First-principles data

Cd5Pb3S7Te (space group Cm, No. 8) by GW (G0W0 from r2SCAN) → computed energy gap 2.69 eV
TiCoPtAl (space group F-43m), +2.4% uniaxial strain along [001], other dimensions held by r2SCAN+rVV10 → computed energy gap 0.00 eV
InGaAl4As4P2 (space group Cm, No. 8), at the lattice parameters of InGaAl4Sb4P2 by PBEsol → computed energy gap 0.26 eV
RbAs4N3O6 (space group P6/mmm, No. 191) by HSE06+D3(BJ) → computed energy gap 4.13 eV